Calculated properties

Mn5In (Cmmm), +2% axial strain in the [010] direction by DFT (r2SCAN) (remark: doubtful: it relaxed to a cell whose proportions differ from the given one's by over 8%) -> net moment 3.11 μB per atom
Mo2FePt9 (P4/mmm), on the lattice of Cr2FePt9 by DFT (PBEsol) (remark: doubtful) -> net moment 0.17 μB per atom